DFT results

r2SCAN run on Σ39 (752)[-111] symmetric tilt grain boundary in CsCl-type NiAl finished: shortest Al-Al distance = 2.60 Å, shortest Al-Ni distance = 2.31 Å, shortest Ni-Ni distance = 2.49 Å
rev-vdW-DF2 run on 5-atom tungsten nucleus on the surface of monolayer MoTe2, before reaction with the surface (remark: the same calculation in r2SCAN+rVV10 missed its lab check; the flat form isn't level) finished: energy of the heaped or upright form less the flat-lying form = -2.40 eV
PBEsol + harmonic transition-state theory on rescaled r2SCAN geometries and vibrations run on W [Pm-3n], O migration by the interstitial mechanism, under 1 bar of O2, as if the solution stayed dilute and no compound formed (remark: the same calculation in r2SCAN missed its lab check on diffusivities; beyond the dilute limit, so only a formal value) finished: log10 of the permeability in atoms/(m s) (100 °C) = 8.4, log10 of the permeability in atoms/(m s) (400 °C) = 12.4
HISS run on N vacancy near the interface of SiO2 on Si3N4, depth 6.2 Å from interface 2 into amorphous Si3N4, site bonded to 3 Si, EF at VBM(a-Si3N4), relative to gas-phase N2 molecules (remark: one site in one model; a nearby site is lower; a lower state of another sort isn't counted; not checked against measurements) finished: formation energy (charge +1) = 2.14 eV
HSE06 (relaxed in HSE06) run on oxygen interstitial defect in amorphous In-Ga-Zn oxide of metal composition In:Ga:Zn = 2:1:2, site mean, EF set to the CBM, μ = ½E(O2) (remark: a learned potential made the glass; not checked against measurements, and a related check on crystals missed) finished: formation energy (charge 0) = 0.88 eV, formation energy (charge -1) = 0.58 eV, formation energy (charge -2) = -0.62 eV
RPBE at r2SCAN's lattice run on diamond cubic Si, Al_Si–O_i pair, charge +1, C2v symmetry, local vibrational mode: the 3rd highest of 3 finished: harmonic wavenumber (64-site cell, one k-point) = 532 cm-1
r2SCAN+rVV10 run on free-standing ZrO2 slab (parent phase: polar orthorhombic Pca21, orientation: (110), cation layers: 8), top and bottom surfaces each with 1 adsorbed H2O per 37 Å² cell, polar direction c (remark: not checked against measurements) finished: spacing between cation layers 1 and 2 (counted from the surface, mean of both faces) = 1.478 Å, spacing between cation layers 2 and 3 (counted from the surface, mean of both faces) = 2.120 Å, spacing between cation layers 3 and 4 (counted from the surface, mean of both faces) = 1.571 Å, spacing between cation layers 4 and 5 (counted from the surface, mean of both faces) = 2.073 Å
harmonic transition-state theory on RPBE//rev-vdW-DF2 run on the reaction AlH(N(CH3)2)* → Al(N(CH3)2)* + H* on Al/Ir-terminated IrAl(110) (remark: a bond is so stretched that an adsorbate may be little more than its pieces) finished: log10 of the forward rate constant in s⁻¹ (200 °C) = 12.2, log10 of the forward rate constant in s⁻¹ (300 °C) = 12.4, log10 of the forward rate constant in s⁻¹ (400 °C) = 12.5
r2SCAN+rVV10 run on polar orthorhombic (Pca21) ZrO2 with Mg on 3.12% of the cation sites and compensating vacancies on 1.56% of the O sites, (111) film at -1% biaxial strain, one quasi-random Zr31MgO63 cell, single domain, axis 1 the long one and 3 along the polarization as counted from fluorite (remark: not checked against measurements) finished: piezoelectric constant e33 = -1.71 C/m², piezoelectric constant e31 = -1.31 C/m², piezoelectric constant e32 = -1.87 C/m², piezoelectric constant e15 = -0.21 C/m², piezoelectric constant e24 = 0.71 C/m²
r2SCAN+rVV10//rev-vdW-DF2 run on CCC on Ni(111) (remark: the same calculation in rev-vdW-DF2 missed its lab check) finished: formation energy (against CH4(g) and H2(g)) = 5.83 eV
r2SCAN run on beta-Ga2O3 [C2/m], Al on Ga's site, charge 0, on the Ga site with 6 O at 1.94 to 2.07 Å (remark: such values missed their lab check) finished: initial-state O 1s binding-energy shift from the perfect crystal (mean over 4 atoms 1.9 Å from the defect's centre) = -0.15 eV, initial-state O 1s binding-energy shift from the perfect crystal (mean over 2 atoms 2.0 Å from the defect's centre) = -0.09 eV, initial-state O 1s binding-energy shift from the perfect crystal (one atom 3.4 Å from the defect's centre) = -0.07 eV, initial-state O 1s binding-energy shift from the perfect crystal (one atom 3.5 Å from the defect's centre) = -0.04 eV
RPBE//r2SCAN+rVV10 run on α-cristobalite SiO2(101) with 4.9 single silanols per nm², after adsorbing 1.2 HF per nm², removal of one surface atom as H2O(g), 1.63 nm² cell (remark: not checked against measurements; an upper bound) finished: removal energy (at the easiest site found, with any ligands taken from the surface) = 0.38 eV
G0W0@r2SCAN + r2SCAN relaxation energies run on Al7InN8 [Cm, #8], B_i, alloy with ordered site occupancies (remark: a lower state may be missing; the host's gap may be too narrow; not converged with the cell's size; not checked against measurements) finished: transition level above valence band (+2/+1) = 3.10 eV
a mean-field microkinetic model on optB88-vdW//rev-vdW-DF2 (worse than guessing on published processes) run on thermal ALD of CoSi2 on Si-terminated CoSi2(111) from Co2(CO)8, then SiH4, doses: 10 Pa for 2 s then 100 Pa for 10 s, with 5 s purges (remark: this model missed its lab check; growth from the precursor alone may be false; the model has no sink for the precursor's carbon, so any that stays limits growth; no growth of CoSi2, with solid SiC favoured; that may be false, as this functional puts deposition too far uphill) finished: net Co growth per cycle (100 °C) = 0.00 atoms/nm², net Si growth per cycle (100 °C) = 0.00 atoms/nm², net Co growth per cycle (200 °C) = 0.00 atoms/nm², net Si growth per cycle (200 °C) = 0.00 atoms/nm²
r2SCAN on HSE06 geometries run on ferroelectric orthorhombic HfO2, H_i–H_i pair, charge +1, spin 1/2, about C1 symmetry, nucleus: H with 1 O at 1.04 Å and 2 Hf at 2.30 to 2.50 Å, part of the defect and with the most spin (remark: this charge is never the stable one; the electron may be partly the host's own) finished: isotropic ¹H hyperfine coupling a = 61.7 MHz, axial ¹H hyperfine coupling b (A∥ = a + 2b) = 22.0 MHz, net spin on the atom (in its Voronoi cell) = 0.267 electrons
r2SCAN run on amorphous oxide of In and Zn in the atomic ratio 1:2, In atom (neighbours O at 2.07, 2.09, 2.15, 2.34 and 2.36 Å; H at 2.18 Å; nearest metal Zn at 3.11 Å; 2.18 Å from the defect) at interstitial H (charge 0; as H on metal; nearest metals Zn at 1.8 Å, Zn at 2.0 Å, In at 2.2 Å, Zn at 3.1 Å and Zn at 3.1 Å) (remark: a learned potential made the glass; the structure isn't a minimum in HSE06; this method's Ga and In couplings were 30 to 70% too small in two measured radicals; the isotropic part lacks core polarization; this form is never the stable one in HSE06) finished: isotropic ¹¹⁵In hyperfine coupling = -181 MHz, principal ¹¹⁵In hyperfine value (smallest in size) = -172 MHz, principal ¹¹⁵In hyperfine value (middle in size) = -184 MHz, principal ¹¹⁵In hyperfine value (largest in size) = -187 MHz
r2SCAN+rVV10 run on Si2Cl6 on rutile-phase SnO2(110) bearing 4.7 singly coordinated OH and 4.7 bridging OH per nm², molecular adsorption, coverage 0.78 nm⁻² (remark: not checked against measurements; depends on the slab's thickness; at best metastable, as a reacted form is lower in r2SCAN+rVV10) finished: adsorption energy (negative if bound) = -0.63 eV
r2SCAN+rVV10 run on NH2-terminated AlN(0001) with NH3 replacing NH2 on one in four of the top Al atoms, surface N atom (bonded to 2 H, N and Al; donating 2 H bonds to N; level with the adsorbate-free surface's top heavy atom) beside reacted F2 (split into HF (with H from the slab, with no bond to the surface) and F (on Al)), adsorption density 1.00 nm⁻² (remark: the slab has an unscreened polarization field; other products may be lower) finished: shortest bond length N-H = 1.04 Å, longest bond length N-H = 1.06 Å, bond length N-N = 1.45 Å, bond length N-Al = 1.98 Å, shortest hydrogen-bond length from H to its acceptor (donated to N) = 1.75 Å
DD-PBE0 on HSE06 geometries run on c-In2O3, S_O, charge +3, spin 1/2, about C1 symmetry, nucleus: S with 1 O at 1.59 Å and 3 In at 2.51 to 2.63 Å, part of the defect and with the most spin (remark: this charge is never the stable one) finished: quadrupole coupling eQVzz/h of ³³S = 45.7 MHz, net spin on the atom (in its Voronoi cell) = 0.450 electrons
HSE06 run on wurtzite AlN with Sr on 8.33% of the cation sites and Hf on 8.33% of the cation sites, stress-free, one quasi-random Al40Sr4Hf4N48 cell (remark: the same calculation in r2SCAN+rVV10 missed its lab check) finished: optical permittivity perpendicular to c = 4.54, optical permittivity along c = 4.74
scalar-relativistic ωB97M-V run on isolated Cu⁰–Se⁰ atom pair, lowest-energy state found, with respect to the isolated atoms (remark: not checked against measurements) finished: interaction energy (0.25 Å apart) = 10060.9 eV, interaction energy (0.3 Å apart) = 6643.9 eV, interaction energy (0.35 Å apart) = 4391.6 eV, interaction energy (0.4 Å apart) = 2999.3 eV, interaction energy (0.45 Å apart) = 2135.0 eV, interaction energy (0.5 Å apart) = 1562.8 eV
transition-state theory on PBE0-D3(BJ) run on gas-phase reaction AlMe2(OiPr) + NH3 → AlMe(NH2)(OiPr) + CH4 (remark: not checked against measurements; the barrier from the reactants' complex may be much higher) finished: log10 of the rate per molecule in s⁻¹ under 100 Pa of the co-reactant (200 °C) = 0.3, log10 of the rate per molecule in s⁻¹ under 100 Pa of the co-reactant (300 °C) = 0.7, log10 of the rate per molecule in s⁻¹ under 100 Pa of the co-reactant (400 °C) = 1.0
transition-state theory on r2SCAN+rVV10 run on clean GaAs(001)-(2×4)β2, reaction H2(g) → H* + H* (dissociative adsorption) at the two atoms of one dimer (bare As and bare As), dimer in the top layer, surface cell of 2.55 nm² (remark: this method missed its lab check on barriers) finished: log10 of the rate of crossing the barrier in s⁻¹ (from the gas at 1 Torr, per free site, 400 °C) = -14.0, log10 of the rate of crossing the barrier in s⁻¹ (from the gas at 1 Torr, per free site, 550 °C) = -10.6, log10 of the rate of crossing the barrier in s⁻¹ (from the gas at 1 Torr, per free site, 700 °C) = -8.2
r2SCAN run on C at the Σ11 (332)[1-10] symmetric tilt grain boundary in bcc Mo, solute coverage of one atom per 0.93 nm² (remark: not checked against measurements) finished: free-surface segregation energy from an interstitial site in bulk Mo (negative if bound) (solute left where the cleavage finds it) = -1.36 eV
r2SCAN+rVV10 run on a shorted capacitor of wurtzite AlN (0001) between Pt(001) electrodes, 8 cation planes thick, fcc Pt strained to fit the film, abrupt single-domain model (remark: not checked against measurements) finished: out-of-plane zero-field polarization of the structure in the film's middle (counted from the layered hexagonal structure) = 135.6 μC/cm², electric displacement field in the film's middle = 136.0 μC/cm², out-of-plane strain in the film's middle (relative to the bulk at the same in-plane lattice) = 0.0 %, mean out-of-plane polar cation-anion offset in the bulk = 0.59 Å
transition-state theory on r2SCAN+rVV10 (no better than guessing on published processes) run on Cu2O(100) model of Cu native oxide with 5.6 bridging OH nm⁻² compared with amorphous SiO2 with 4.1 OH nm⁻², initial uptake of bis(cyclopentadienyl)dimethylhafnium with no inhibitor, precursor pressure at the surface 10 Pa (remark: this method missed its lab check on sticking probabilities; first steps on ideal surfaces, not a film's selectivity; one patch of a glass that a learned potential made; the slab has a lower form; this approach missed its lab check on selectivity) finished: log10 of the uptake rate on oxidised Cu over that on SiO2 (150 °C) = -0.1, log10 of the uptake rate on oxidised Cu over that on SiO2 (250 °C) = -0.8, log10 of the uptake rate on oxidised Cu over that on SiO2 (350 °C) = -1.3
CCSD(T)//PBE0-D3(BJ) run on gas-phase reaction WO2Br2 + SiH4 → WO2HBr + SiH3Br (remark: not checked against measurements) finished: activation enthalpy at 298 K (one step, from separated reactants) = 109.9 kJ/mol
HSE06 ΔSCF on r2SCAN geometries run on rutile GeO2 [P4_2/mnm, #136], Si_Ge–H_i pair, charge +1, atom: O with 1 H at 0.99 Å, 2 Ge at 2.02 Å and 1 Si at 2.04 Å, 1.0 Å from the defect (remark: such values missed their lab check) finished: core-level O 1s binding-energy shift (relative to the perfect crystal) = 2.16 eV
r2SCAN on r2SCAN+rVV10 geometries run on Nb-substituted 2H-MoSe2 (P63/mmc, 3.12% of Mo replaced, N_Nb = 5.0×10²⁰ cm⁻³), non-SOC calculation, bulk layered phase, ordered array of charge-neutral dopants, undoped lattice constants from r2SCAN+rVV10 (remark: not checked against measurements) finished: number of free holes per dopant = 1
ωB97M-V/SMD//B3LYP-D4 run on the aqueous oxidation of the Si-H bond of Si(GeH3)2(SiH3)-H (a cluster model of SiGe) by H2O2, 3 further explicit waters, etchant at 1 mol/L, multistep oxidation (remark: this method missed its lab check) finished: gas-phase electronic part of the Gibbs energy barrier at 25 °C = 69.5 kJ/mol, continuum solvation part of the Gibbs energy barrier at 25 °C = 31.6 kJ/mol, zero-point part of the Gibbs energy barrier at 25 °C = -6.5 kJ/mol, thermal enthalpy part of the Gibbs energy barrier at 25 °C = 2.6 kJ/mol, entropic (-TΔS) part of the Gibbs energy barrier at 25 °C = 47.1 kJ/mol
r2SCAN-D4//ωB97X-D3(BJ) run on the gas-phase ion-pair formation e⁻ + AlHF → AlF⁺ + H⁻ + e⁻ (remark: not checked against measurements) finished: thermochemical threshold energy at 0 K = 10.37 eV
LC-ωPBE-D3(BJ)/SMD//B3LYP-D4 run on aqueous cleavage of the Si-O bond of Si(C2H5)(OH)2-OSiH3 (a cluster model of a low-k film or a silane's monolayer) by acid hydrolysis with H3O⁺, 3 extra explicit H2O, [etchant] = 1 M, associative pathway (remark: this method missed its lab check; the change with temperature is unreliable; probably too high, as the hydronium must stay beside the bond) finished: log10 of the Eyring rate per bond in s⁻¹ (80 °C, 1 mol/L of etchant) = -2.5, log10 of the Eyring rate per bond in s⁻¹ (160 °C, 1 mol/L of etchant) = -1.5